Computed values

Calculations on a single Cl2 molecule on a suspended graphene membrane with a nanopore left by one missing six-membered ring and 6 nitrogen atoms replacing the rim carbons with rev-vdW-DF2 on r2SCAN+rVV10 geometries (remark: r2SCAN+rVV10 missed its lab check on the few such cases measured; partly strain, at r2SCAN+rVV10's lattice constant) yield a permeation TS energy (gas-phase reference) of 0.83 eV, an E_a for membrane permeation (from the physisorbed state) of 1.22 eV and a barrier E_b from the well in the pore to the highest-energy point of the transit of 0.53 eV.
With rev-vdW-DF2 on r2SCAN+rVV10 geometries, we obtain for one CO2 molecule on free-standing monolayer h-BN with a ten-atom hole (two fused rings) whose 8 rim atoms each carry one H (the relaxed defect's two sides differ, and one is called the upper) (remark: r2SCAN+rVV10 missed its lab check on the few such cases measured; partly strain, at r2SCAN+rVV10's lattice constant) a permeation TS energy (gas-phase reference) of 0.032 eV and a barrier to pass through the sheet from its physisorption well on the upper side of 0.233 eV.